Simulation summary

According to HSEsol, Ti at the Zr position (Ti_Zr) in Tl₂ZrS₃ [#11] (substituted fraction x = 1/4) has a computed widest gap near the Fermi level of 1.194 eV and a computed gap between filled and empty levels of 1.194 eV.